DFT results

When BaSrTi2O6 (P4/mmm) is calculated with HSE06 with spin-orbit coupling where it matters, at 300 K, the density of states effective mass for electrons mde with the HSE06 hybrid functional is 1.73 m₀.
When monoclinic ZrSi2O6 (C2/c) is calculated with HSE06 with spin-orbit coupling where it matters, at 300 K, the density of states effective mass for electrons mde with the HSE06 hybrid functional is 14.48 m₀.
We ran HSE06 with spin-orbit coupling where it matters, at 300 K on Y4O4S3 (Amm2) and found that its density of states effective mass for electrons mde with the HSE06 hybrid functional is 0.86 m₀.
When In3GaO6 (R-3) is calculated with HSE06 with spin-orbit coupling where it matters, at 300 K, the density of states effective mass for electrons mde with the HSE06 hybrid functional is 0.23 m₀.
We ran HSE06 with spin-orbit coupling where it matters, at 300 K on YGG garnet and found that its density of states effective mass for electrons mde with the HSE06 hybrid functional is 0.34 m₀.
When orthorhombic ordered MgSn0.5Ge0.5N2 (Pmn21) is calculated with HSE06 with spin-orbit coupling where it matters, at 300 K, the density of states effective mass for electrons mde with the HSE06 hybrid functional is 0.22 m₀.